Relaxed structures from a DFT study of Re on Al's site in Al2O3 (R-3c)

They can include metastable forms and reference structures, such as a clean host or a free molecule. Learned potentials proposed many of the starting structures, and made any amorphous part.

A periodic cell (Al75O114Re, charge +1, net moment 3 μB), relaxed in HSE06:
190
Lattice="4.7529 10.9763 -4.3267 7.1293 -9.6043 -4.3267 -11.8822 -1.372 -4.3267" pbc="T T T"
O -0.729 -1.485 -11.898
O 1.647 0.114 -11.902
O -0.921 1.372 -11.9
Al -0.002 -0.002 -11.062
Al 0.002 -2.744 -10.575
Al -2.379 1.372 -10.576
Al 2.376 1.372 -10.584
O -1.645 -5.37 -9.732
O -3.829 -4.117 -9.735
O 0.922 -4.115 -9.732
O -1.648 -2.854 -9.736
O 3.105 -2.857 -9.736
O -4.027 -1.261 -9.738
O 0.726 -1.259 -9.739
O 5.481 -1.261 -9.737
O -1.457 0 -9.737
O 3.296 0.001 -9.738
O -4.027 1.259 -9.734
O 0.728 1.26 -9.738
O 5.479 1.259 -9.739
O -1.651 2.855 -9.736
O 3.103 2.855 -9.738
O -3.831 4.112 -9.732
O 0.922 4.116 -9.739
O -1.649 5.375 -9.732
Al -4.757 -5.483 -8.888
Al 0.003 -5.483 -8.887
Al -2.378 -1.374 -8.898
Al 2.376 -1.376 -8.913
Al 7.131 -1.372 -8.899
Al -4.749 2.745 -8.89
Al -0.004 2.746 -8.913
Al 4.755 2.747 -8.913
Al -2.374 6.854 -8.887
Al -4.754 -8.228 -8.399
Al -2.378 -4.116 -8.412
Al 2.374 -4.118 -8.413
Al -4.742 0.009 -8.411
Al -0.014 -0.003 -8.425
Al 4.761 -0.01 -8.425
Al 9.506 0 -8.412
Al -2.378 4.119 -8.413
Al 2.38 4.129 -8.425
Al -4.757 8.23 -8.399
O -0.923 -9.606 -7.576
O -3.103 -8.344 -7.576
O -5.484 -6.748 -7.566
O -0.729 -6.749 -7.573
O -3.299 -5.487 -7.572
O 1.454 -5.487 -7.57
O -5.484 -4.23 -7.57
O -0.73 -4.229 -7.571
O 4.02 -4.225 -7.57
O -3.102 -2.634 -7.573
O 1.642 -2.633 -7.574
O 6.401 -2.631 -7.575
O -5.653 -1.381 -7.573
O -0.923 -1.371 -7.573
O 3.829 -1.376 -7.576
O 8.584 -1.369 -7.573
O -3.103 -0.112 -7.575
O 1.645 -0.118 -7.585
O 6.401 -0.113 -7.573
O -5.471 1.49 -7.567
O -0.731 1.488 -7.576
O 4.032 1.484 -7.585
O 8.78 1.483 -7.571
O -3.293 2.747 -7.57
O 6.212 2.739 -7.574
O 1.451 2.75 -7.585
O -5.477 4.005 -7.568
O -0.726 4.011 -7.574
O 4.029 4.004 -7.576
O 8.777 4.003 -7.57
O -7.855 5.599 -7.57
O -3.103 5.6 -7.57
O 1.649 5.6 -7.573
O -5.674 6.858 -7.566
O -0.922 6.862 -7.571
O -3.106 8.121 -7.573
Al 2.376 1.372 -6.853
Al -7.13 -6.862 -6.728
Al -2.378 -6.858 -6.735
Al 2.374 -6.859 -6.728
Al -4.744 -2.755 -6.728
Al -0.012 -2.748 -6.733
Al 4.756 -2.747 -6.734
Al 9.51 -2.73 -6.728
Al -7.099 1.412 -6.697
Al -2.382 1.37 -6.734
Al 7.137 1.364 -6.733
Al -4.752 5.49 -6.728
Al 0.002 5.5 -6.733
Al 4.753 5.493 -6.734
Al -2.375 9.604 -6.735
Al -2.388 -1.379 -6.259
Al 2.368 -1.411 -6.276
Al 7.14 -1.378 -6.259
Al -0.03 2.771 -6.276
Al 4.79 2.756 -6.276
Al 2.375 6.873 -6.259
Al 2.375 -9.602 -6.248
Al -4.755 -5.49 -6.248
Al 0 -5.487 -6.249
Al 4.738 -5.48 -6.246
Al -7.106 -1.379 -6.222
Al -9.512 2.769 -6.222
Al -4.74 2.752 -6.246
Al 7.129 6.844 -6.246
Al -2.376 6.859 -6.249
O 3.157 0.079 -5.452
O 0.865 1.342 -5.452
O 3.104 2.695 -5.452
O 3.102 -8.12 -5.405
O 0.921 -6.859 -5.41
O 5.664 -6.858 -5.405
O -1.649 -5.599 -5.41
O 3.099 -5.599 -5.405
O 7.848 -5.595 -5.395
O -8.776 -4.013 -5.405
O -4.025 -4.006 -5.409
O 0.726 -4.003 -5.407
O 5.477 -4.006 -5.406
O -6.206 -2.751 -5.405
O -1.456 -2.742 -5.411
O 3.297 -2.747 -5.407
O -8.776 -1.484 -5.419
O -4.028 -1.486 -5.408
O 0.729 -1.48 -5.407
O 5.496 -1.501 -5.414
O -6.394 0.116 -5.395
O -1.673 0.107 -5.414
O -8.587 1.374 -5.419
O -3.832 1.376 -5.406
O 5.669 1.372 -5.407
O -6.396 2.639 -5.405
O -1.652 2.634 -5.407
O -4.023 4.231 -5.406
O 0.729 4.225 -5.407
O 5.483 4.229 -5.407
O -1.454 5.488 -5.407
O 3.304 5.511 -5.414
O 0.728 6.748 -5.412
O 5.483 6.747 -5.406
O 3.102 8.347 -5.408
O 0.919 9.605 -5.41
Al 4.746 -8.232 -4.561
Al -2.378 -4.114 -4.572
Al 2.374 -4.12 -4.563
Al -9.507 0 -4.57
Al -4.747 0 -4.561
Al -0.075 -0.047 -4.565
Al 4.83 -0.04 -4.565
Al -2.38 4.12 -4.563
Al 2.371 4.204 -4.565
Al 4.749 8.227 -4.561
Al 2.378 -6.861 -4.087
Al 0.001 -2.758 -4.084
Al 4.75 -2.758 -4.085
Al -4.754 -2.744 -4.085
Al -7.126 1.37 -4.072
Al -2.389 1.381 -4.085
Re 2.376 1.372 -4.123
Al -0.014 5.494 -4.084
Al 4.766 5.494 -4.085
O 4.029 -1.252 -3.251
O -0.724 1.252 -3.251
O 3.821 4.116 -3.251
O 1.648 -5.382 -3.243
O -0.923 -4.117 -3.248
O 3.829 -4.119 -3.241
O -3.107 -2.857 -3.246
O 1.649 -2.868 -3.24
O -5.48 -1.261 -3.245
O -0.747 -1.274 -3.246
O 1.413 -0.087 -3.212
O -3.299 0.003 -3.244
O -5.48 1.262 -3.24
O 4.121 1.269 -3.212
O -3.107 2.859 -3.242
O 1.593 2.935 -3.212
O -0.933 4.122 -3.24
O 1.646 5.4 -3.246
Al -2.392 -1.374 -2.401
Al 2.394 -1.419 -2.37
Al -0.051 2.751 -2.37
Al -0.019 -0.017 -1.895
O 0.92 -1.382 -1.068
O -1.657 -0.111 -1.078
O 0.725 1.482 -1.093

A periodic cell (Al75O114Re, net moment 2 μB), relaxed in HSE06:
190
Lattice="4.7529 10.9763 -4.3267 7.1293 -9.6043 -4.3267 -11.8822 -1.372 -4.3267" pbc="T T T"
O -0.732 -1.485 -11.893
O 1.647 0.114 -11.902
O -0.921 1.375 -11.898
Al -0.001 0 -11.061
Al 0.003 -2.744 -10.574
Al -2.377 1.373 -10.576
Al 2.376 1.372 -10.588
O -1.648 -5.369 -9.729
O -3.831 -4.109 -9.727
O 0.921 -4.117 -9.732
O -1.647 -2.852 -9.734
O 3.102 -2.858 -9.739
O -4.024 -1.259 -9.738
O 0.727 -1.26 -9.739
O 5.482 -1.261 -9.74
O -1.456 0 -9.736
O 3.298 0 -9.745
O -4.024 1.261 -9.733
O 0.727 1.26 -9.742
O 5.483 1.259 -9.744
O -1.65 2.857 -9.735
O 3.104 2.856 -9.744
O -3.83 4.114 -9.732
O 0.921 4.117 -9.738
O -1.65 5.377 -9.73
Al -4.759 -5.477 -8.882
Al 0 -5.485 -8.889
Al -2.377 -1.372 -8.894
Al 2.378 -1.373 -8.908
Al 7.13 -1.372 -8.895
Al -4.749 2.745 -8.89
Al 0 2.743 -8.907
Al 4.755 2.745 -8.913
Al -2.378 6.858 -8.89
Al -4.752 -8.222 -8.404
Al -2.377 -4.116 -8.411
Al 2.374 -4.117 -8.414
Al -4.749 0.003 -8.409
Al -0.006 0 -8.42
Al 4.758 -0.009 -8.425
Al 9.506 0.002 -8.412
Al -2.375 4.118 -8.413
Al 2.381 4.121 -8.419
Al -4.761 8.23 -8.41
O -0.923 -9.606 -7.577
O -3.102 -8.343 -7.573
O -5.486 -6.747 -7.559
O -0.727 -6.749 -7.573
O -3.298 -5.482 -7.564
O 1.455 -5.487 -7.571
O -5.485 -4.23 -7.568
O -0.728 -4.229 -7.571
O 4.017 -4.225 -7.571
O -3.098 -2.633 -7.57
O 1.642 -2.636 -7.575
O 6.401 -2.63 -7.574
O -5.645 -1.39 -7.576
O -0.921 -1.37 -7.572
O 3.833 -1.388 -7.595
O 8.583 -1.362 -7.569
O -3.102 -0.111 -7.572
O 1.649 -0.117 -7.593
O 6.4 -0.112 -7.574
O -5.466 1.492 -7.565
O -0.735 1.488 -7.584
O 4.038 1.486 -7.603
O 8.779 1.485 -7.57
O -3.292 2.748 -7.569
O 1.452 2.743 -7.591
O 6.217 2.74 -7.576
O -5.479 4.005 -7.57
O -0.726 4.01 -7.574
O 4.041 4.014 -7.597
O 8.778 4.004 -7.569
O -7.852 5.601 -7.567
O -3.105 5.599 -7.571
O 1.649 5.597 -7.572
O -5.672 6.857 -7.563
O -0.924 6.86 -7.571
O -3.107 8.12 -7.575
Al 2.393 1.368 -6.806
Al -7.131 -6.861 -6.727
Al -2.378 -6.858 -6.733
Al 2.376 -6.859 -6.729
Al -4.743 -2.752 -6.729
Al -0.009 -2.746 -6.728
Al 4.755 -2.745 -6.734
Al 9.509 -2.726 -6.728
Al -7.105 1.405 -6.704
Al -2.376 1.37 -6.73
Al 7.135 1.367 -6.73
Al -4.753 5.488 -6.729
Al 0.001 5.495 -6.728
Al 4.751 5.491 -6.732
Al -2.376 9.604 -6.737
Al -2.38 -1.375 -6.251
Al 2.37 -1.405 -6.271
Al 7.134 -1.374 -6.253
Al -0.018 2.762 -6.272
Al 4.784 2.758 -6.279
Al -2.377 6.859 -6.25
Al 2.376 -9.602 -6.249
Al -4.756 -5.49 -6.246
Al 0 -5.488 -6.25
Al 4.744 -5.48 -6.248
Al -7.109 -1.372 -6.232
Al -4.74 2.749 -6.248
Al -9.528 2.768 -6.231
Al 7.127 6.849 -6.248
Al 2.376 6.863 -6.249
O 3.167 0.052 -5.499
O 0.863 1.347 -5.466
O 3.122 2.729 -5.506
O 3.105 -8.12 -5.406
O 0.924 -6.861 -5.414
O 5.664 -6.856 -5.404
O -1.65 -5.599 -5.411
O 3.101 -5.601 -5.406
O 7.842 -5.581 -5.371
O -8.778 -4.011 -5.409
O -4.027 -4.007 -5.407
O 0.725 -4.008 -5.407
O 5.476 -4.003 -5.404
O 3.295 -2.756 -5.411
O -6.206 -2.748 -5.405
O -1.459 -2.749 -5.413
O -8.778 -1.486 -5.416
O -4.023 -1.487 -5.404
O 0.724 -1.488 -5.41
O 5.491 -1.496 -5.412
O -6.386 0.116 -5.384
O -1.66 0.108 -5.408
O -8.584 1.379 -5.414
O -3.829 1.374 -5.405
O 5.675 1.375 -5.411
O -6.394 2.639 -5.405
O -1.652 2.637 -5.41
O -4.024 4.23 -5.406
O 0.723 4.229 -5.409
O 5.49 4.231 -5.412
O -1.457 5.49 -5.407
O 3.301 5.503 -5.407
O 5.482 6.746 -5.405
O 0.725 6.751 -5.413
O 3.098 8.342 -5.402
O 0.918 9.605 -5.408
Al 4.752 -8.232 -4.563
Al -2.378 -4.117 -4.567
Al 2.372 -4.121 -4.563
Al -9.508 0.002 -4.58
Al -4.745 0 -4.56
Al 4.789 -0.021 -4.572
Al -2.377 4.12 -4.562
Al 2.37 4.148 -4.557
Al 4.747 8.224 -4.558
Al -0.035 -0.029 -4.546
Al 2.379 -6.862 -4.088
Al -0.003 -2.751 -4.082
Al 4.748 -2.75 -4.087
Al -4.755 -2.746 -4.085
Al -7.126 1.369 -4.078
Al -2.381 1.376 -4.085
Re 2.391 1.391 -4.121
Al -0.003 5.491 -4.08
Al 4.755 5.488 -4.088
O 4.027 -1.258 -3.252
O 1.65 -5.385 -3.244
O -0.924 -4.119 -3.246
O 3.831 -4.119 -3.242
O -3.112 -2.863 -3.243
O 1.646 -2.878 -3.24
O -5.479 -1.263 -3.244
O -0.769 -1.286 -3.248
O 1.367 -0.124 -3.19
O -3.302 0.002 -3.242
O -5.479 1.264 -3.238
O -0.736 1.257 -3.245
O 4.157 1.259 -3.193
O -3.108 2.857 -3.244
O 1.568 3.003 -3.183
O -0.939 4.128 -3.237
O 3.829 4.118 -3.248
O 1.649 5.428 -3.247
Al -2.392 -1.379 -2.401
Al 2.381 -1.403 -2.392
Al -0.035 2.748 -2.381
Al -0.008 -0.019 -1.904
O 0.914 -1.39 -1.053
O -1.654 -0.113 -1.076
O 0.721 1.487 -1.084

A periodic cell (Al75O114Re, charge -1, net moment 1 μB), relaxed in HSE06:
190
Lattice="4.7529 10.9763 -4.3267 7.1293 -9.6043 -4.3267 -11.8822 -1.372 -4.3267" pbc="T T T"
O -0.736 -1.487 -11.885
O 1.645 0.113 -11.901
O -0.924 1.375 -11.897
Al -0.002 -0.001 -11.058
Al 0.003 -2.744 -10.572
Al -2.375 1.373 -10.575
Al 2.376 1.372 -10.595
O 3.299 -0.001 -9.752
O 3.104 2.858 -9.754
O -1.65 -5.37 -9.728
O -3.833 -4.105 -9.723
O 0.918 -4.119 -9.73
O -1.646 -2.853 -9.731
O 3.1 -2.859 -9.74
O -4.017 -1.26 -9.74
O 0.727 -1.261 -9.738
O 5.482 -1.261 -9.741
O -1.456 -0.001 -9.738
O -4.019 1.262 -9.734
O 0.727 1.26 -9.75
O 5.483 1.26 -9.748
O -1.651 2.863 -9.742
O -3.83 4.118 -9.734
O 0.92 4.12 -9.744
O -1.651 5.381 -9.731
Al -4.76 -5.475 -8.881
Al -0.002 -5.491 -8.893
Al -2.374 -1.369 -8.889
Al 2.378 -1.367 -8.904
Al 7.127 -1.375 -8.892
Al -4.748 2.745 -8.891
Al 0.003 2.744 -8.911
Al 4.752 2.744 -8.915
Al -2.381 6.862 -8.892
Al -4.752 -8.222 -8.407
Al -2.375 -4.115 -8.411
Al 2.372 -4.116 -8.415
Al -4.754 -0.003 -8.409
Al 0.002 0.007 -8.412
Al 4.752 -0.004 -8.421
Al 9.505 0.001 -8.411
Al -2.377 4.12 -8.415
Al 2.384 4.118 -8.419
Al -4.766 8.228 -8.412
O -0.923 -9.607 -7.58
O -3.103 -8.342 -7.575
O -5.488 -6.746 -7.558
O -0.727 -6.749 -7.576
O -3.297 -5.479 -7.563
O 1.455 -5.488 -7.573
O -5.482 -4.231 -7.567
O -0.726 -4.228 -7.571
O 4.015 -4.227 -7.572
O -3.092 -2.634 -7.567
O 1.641 -2.636 -7.575
O 6.402 -2.633 -7.573
O -5.628 -1.4 -7.577
O -0.918 -1.367 -7.57
O 3.837 -1.397 -7.607
O 8.58 -1.36 -7.567
O -3.103 -0.112 -7.572
O 1.657 -0.112 -7.597
O 6.399 -0.113 -7.574
O -5.463 1.494 -7.569
O -0.756 1.496 -7.612
O 4.039 1.489 -7.612
O 8.778 1.485 -7.571
O 1.446 2.749 -7.609
O 6.224 2.74 -7.581
O -3.294 2.751 -7.572
O -5.483 4.006 -7.572
O -0.731 4.017 -7.579
O 4.058 4.029 -7.627
O 8.776 4.005 -7.571
O -7.852 5.6 -7.564
O -3.107 5.599 -7.57
O 1.65 5.596 -7.573
O -5.673 6.853 -7.556
O -0.925 6.859 -7.571
O -3.108 8.117 -7.574
Al -7.133 -6.859 -6.729
Al -2.378 -6.858 -6.735
Al 2.376 -6.861 -6.733
Al -4.74 -2.751 -6.729
Al -0.006 -2.744 -6.722
Al 4.754 -2.744 -6.733
Al 9.507 -2.728 -6.728
Al -7.122 1.383 -6.731
Al -2.376 1.37 -6.731
Al 2.394 1.393 -6.747
Al 7.136 1.365 -6.727
Al -4.755 5.485 -6.728
Al 0.002 5.494 -6.724
Al 4.75 5.491 -6.734
Al -2.378 9.604 -6.738
Al 2.375 -9.602 -6.251
Al 0 -5.488 -6.251
Al 4.746 -5.481 -6.25
Al 2.371 -1.397 -6.272
Al -4.749 2.744 -6.251
Al -0.026 2.764 -6.284
Al 4.796 2.761 -6.287
Al 7.124 6.856 -6.25
Al -4.757 -5.489 -6.247
Al -7.113 -1.367 -6.243
Al -2.373 -1.368 -6.241
Al 7.129 -1.372 -6.247
Al -9.536 2.766 -6.239
Al -2.379 6.859 -6.25
Al 2.377 6.854 -6.242
O 3.155 2.775 -5.578
O 3.181 0.03 -5.518
O 0.797 1.341 -5.54
O 3.107 -8.121 -5.408
O 0.928 -6.863 -5.422
O 5.66 -6.855 -5.402
O -1.652 -5.596 -5.417
O 3.102 -5.601 -5.409
O 7.837 -5.576 -5.359
O -8.779 -4.013 -5.406
O -4.026 -4.007 -5.406
O 0.725 -4.01 -5.408
O 5.477 -4.003 -5.405
O -1.459 -2.751 -5.413
O 3.295 -2.761 -5.416
O -6.205 -2.746 -5.404
O -8.779 -1.494 -5.408
O -4.019 -1.488 -5.4
O 0.727 -1.492 -5.408
O 5.488 -1.492 -5.409
O -6.383 0.113 -5.379
O -1.658 0.11 -5.402
O -8.584 1.378 -5.414
O -3.833 1.373 -5.408
O 5.686 1.374 -5.417
O -6.399 2.636 -5.41
O -1.663 2.642 -5.418
O -4.028 4.229 -5.408
O 0.72 4.229 -5.412
O 5.502 4.237 -5.42
O -1.46 5.491 -5.407
O 3.301 5.497 -5.405
O 5.48 6.746 -5.405
O 0.722 6.751 -5.412
O 3.092 8.337 -5.394
O 0.914 9.604 -5.407
Al 4.752 -8.233 -4.563
Al -2.376 -4.117 -4.563
Al 2.371 -4.119 -4.563
Al -9.511 -0.001 -4.597
Al -4.746 -0.001 -4.56
Al 4.759 -0.001 -4.559
Al -2.379 4.119 -4.564
Al 2.378 4.081 -4.563
Al 4.743 8.218 -4.552
Al 0.022 0.007 -4.54
Re 2.355 1.4 -4.168
Al 2.38 -6.86 -4.092
Al -4.757 -2.747 -4.086
Al -0.005 -2.735 -4.076
Al 4.748 -2.744 -4.089
Al -7.128 1.366 -4.092
Al -2.374 1.367 -4.091
Al 0.01 5.482 -4.077
Al 4.746 5.482 -4.093
O 1.652 -5.383 -3.247
O -0.925 -4.116 -3.245
O 3.833 -4.119 -3.245
O -3.118 -2.868 -3.24
O 1.647 -2.881 -3.238
O -5.48 -1.266 -3.242
O -0.791 -1.295 -3.243
O 4.031 -1.272 -3.245
O 1.333 -0.159 -3.156
O -3.307 0.001 -3.24
O 4.187 1.238 -3.193
O -5.481 1.264 -3.24
O -0.745 1.259 -3.239
O -3.11 2.854 -3.247
O 1.553 3.022 -3.163
O -0.945 4.127 -3.236
O 3.831 4.118 -3.249
O 1.65 5.435 -3.243
Al -2.397 -1.383 -2.401
Al 2.381 -1.385 -2.399
Al -0.032 2.74 -2.383
Al -0.008 -0.034 -1.904
O -1.658 -0.117 -1.071
O 0.71 1.485 -1.073
O 0.905 -1.402 -1.029

A periodic cell (Al75O114Re, charge +1, net moment 3 μB), relaxed in DD-r2SCAN (32.2% exact exchange):
190
Lattice="4.7188 10.8976 -4.2966 7.0782 -9.5354 -4.2966 -11.797 -1.3622 -4.2966" pbc="T T T"
O -0.724 -1.474 -11.815
O 1.635 0.112 -11.82
O -0.913 1.362 -11.817
Al -0.002 -0.002 -10.984
Al 0.002 -2.725 -10.502
Al -2.361 1.362 -10.503
Al 2.359 1.362 -10.511
O -1.632 -5.333 -9.664
O -3.802 -4.087 -9.667
O 0.915 -4.086 -9.664
O -1.636 -2.833 -9.668
O 3.083 -2.836 -9.668
O -3.998 -1.253 -9.67
O 0.721 -1.251 -9.671
O 5.442 -1.253 -9.669
O -1.447 0 -9.669
O 3.272 0.001 -9.67
O -3.998 1.251 -9.666
O 0.723 1.252 -9.67
O 5.441 1.251 -9.671
O -1.639 2.834 -9.668
O 3.081 2.834 -9.67
O -3.804 4.083 -9.664
O 0.914 4.087 -9.671
O -1.637 5.337 -9.664
Al -4.723 -5.443 -8.825
Al 0.003 -5.444 -8.825
Al -2.361 -1.364 -8.836
Al 2.359 -1.366 -8.849
Al 7.08 -1.362 -8.836
Al -4.714 2.725 -8.827
Al -0.004 2.726 -8.849
Al 4.721 2.727 -8.849
Al -2.357 6.805 -8.825
Al -2.36 -4.087 -8.354
Al 2.357 -4.088 -8.355
Al -4.708 0.008 -8.353
Al -0.013 -0.003 -8.366
Al 4.727 -0.01 -8.366
Al 9.438 0 -8.354
Al -2.361 4.089 -8.355
Al 2.363 4.099 -8.366
Al -4.72 -8.169 -8.341
Al -4.723 8.17 -8.341
O -0.916 -9.537 -7.523
O -3.081 -8.284 -7.523
O -5.445 -6.701 -7.513
O -0.724 -6.702 -7.521
O -3.275 -5.447 -7.519
O 1.444 -5.448 -7.517
O -5.445 -4.199 -7.518
O -0.725 -4.199 -7.518
O 3.99 -4.194 -7.517
O -3.08 -2.616 -7.52
O 1.63 -2.615 -7.521
O 6.354 -2.612 -7.522
O -5.611 -1.373 -7.52
O -0.915 -1.361 -7.52
O 3.802 -1.366 -7.523
O 8.523 -1.359 -7.52
O -3.081 -0.111 -7.522
O 1.633 -0.117 -7.532
O 6.354 -0.112 -7.52
O -5.431 1.479 -7.514
O -0.726 1.476 -7.523
O 4.003 1.473 -7.532
O 8.716 1.472 -7.518
O -3.269 2.727 -7.517
O 1.441 2.73 -7.532
O 6.168 2.72 -7.521
O -5.438 3.976 -7.515
O -0.721 3.982 -7.521
O 4 3.976 -7.523
O 8.713 3.975 -7.517
O -7.798 5.557 -7.518
O -3.081 5.559 -7.517
O 1.637 5.559 -7.52
O -5.632 6.808 -7.513
O -0.915 6.813 -7.518
O -3.084 8.064 -7.521
Al 2.359 1.362 -6.804
Al -7.079 -6.813 -6.68
Al -2.361 -6.809 -6.687
Al 2.357 -6.81 -6.68
Al -4.71 -2.736 -6.68
Al -0.011 -2.728 -6.685
Al 4.722 -2.727 -6.686
Al 9.442 -2.71 -6.68
Al -2.365 1.36 -6.686
Al 7.086 1.355 -6.685
Al -4.717 5.45 -6.68
Al 0.001 5.46 -6.685
Al 4.719 5.454 -6.686
Al -2.358 9.535 -6.687
Al -7.046 1.401 -6.649
Al 2.358 -9.533 -6.205
Al -4.721 -5.451 -6.205
Al 0 -5.448 -6.206
Al 4.704 -5.441 -6.203
Al -7.054 -1.369 -6.179
Al -2.371 -1.37 -6.216
Al 2.351 -1.4 -6.233
Al 7.089 -1.368 -6.216
Al -9.445 2.749 -6.179
Al -4.705 2.733 -6.203
Al -0.03 2.749 -6.233
Al 4.754 2.737 -6.233
Al -2.359 6.81 -6.206
Al 2.358 6.824 -6.216
Al 7.078 6.794 -6.203
O 3.08 -8.062 -5.367
O 0.913 -6.81 -5.372
O 5.623 -6.809 -5.368
O -1.637 -5.558 -5.372
O 3.077 -5.559 -5.368
O 7.792 -5.553 -5.356
O -8.712 -3.985 -5.368
O -3.996 -3.978 -5.372
O 0.722 -3.975 -5.369
O 5.437 -3.978 -5.368
O -6.162 -2.732 -5.367
O -1.446 -2.723 -5.374
O 3.272 -2.727 -5.369
O -8.713 -1.472 -5.382
O -3.999 -1.475 -5.37
O 0.724 -1.469 -5.37
O 5.457 -1.49 -5.377
O -6.347 0.115 -5.356
O -1.661 0.105 -5.377
O 3.136 0.078 -5.414
O 0.858 1.331 -5.414
O -8.526 1.364 -5.382
O -3.806 1.366 -5.368
O 5.628 1.362 -5.37
O -6.35 2.621 -5.368
O -1.64 2.616 -5.369
O 3.082 2.678 -5.414
O -3.994 4.2 -5.368
O 0.724 4.193 -5.37
O 5.444 4.198 -5.369
O -1.445 5.448 -5.369
O 3.28 5.472 -5.377
O 0.724 6.7 -5.374
O 5.444 6.699 -5.368
O 3.08 8.287 -5.37
O 0.911 9.536 -5.372
Al 4.712 -8.173 -4.528
Al -2.361 -4.085 -4.539
Al 2.356 -4.091 -4.531
Al -9.438 0 -4.536
Al -4.713 0 -4.528
Al -0.076 -0.049 -4.533
Al 4.798 -0.041 -4.533
Al -2.363 4.091 -4.531
Al 2.354 4.176 -4.533
Al 4.715 8.167 -4.528
Al 2.361 -6.812 -4.059
Al -4.72 -2.724 -4.058
Al 0.001 -2.739 -4.056
Al 4.716 -2.739 -4.057
Al -2.371 1.371 -4.057
Re 2.359 1.362 -4.088
Al -0.014 5.455 -4.056
Al 4.732 5.454 -4.057
Al -7.074 1.36 -4.045
O 1.635 -5.345 -3.22
O -0.916 -4.088 -3.225
O 3.802 -4.09 -3.219
O -3.086 -2.836 -3.224
O 1.636 -2.847 -3.217
O -5.44 -1.252 -3.222
O -0.744 -1.266 -3.224
O 3.999 -1.243 -3.229
O 1.401 -0.092 -3.188
O -3.274 0.003 -3.221
O -0.718 1.244 -3.229
O -5.441 1.254 -3.217
O 4.097 1.259 -3.188
O -3.085 2.838 -3.219
O 1.579 2.919 -3.188
O -0.925 4.093 -3.217
O 3.795 4.085 -3.229
O 1.634 5.363 -3.224
Al -2.375 -1.365 -2.384
Al 2.376 -1.411 -2.352
Al -0.051 2.733 -2.352
Al -0.019 -0.018 -1.883
O 0.913 -1.373 -1.059
O -1.645 -0.109 -1.071
O 0.721 1.47 -1.086
